r2SCAN+rVV10 with HSE06 band edges run on monolayer SnSe2 on Pb(111) (remark: this method failed a lab check: a barrier's change between two contacts, against spectra) finished: n-type barrier height = 0.043 eV, p-type barrier height = 1.392 eV